Simulation summary

three-step thermal ALD of Rh on the Rh(111) surface with sequential [RhCl(PF3)2]2, O2 and CH3OH exposures, doses: 10 Pa for 2 s then 100 Pa for 10 s then 100 Pa for 10 s, with 5 s purges
functional: a mean-field microkinetic model on rev-vdW-DF2 (worse than guessing on published processes)
remark: this model missed its lab check; no growth of Rh, with solid RhO2 favoured; that may be false, as this functional puts deposition too far uphill
net Rh growth per cycle (400 °C): 0.082 atoms/nm²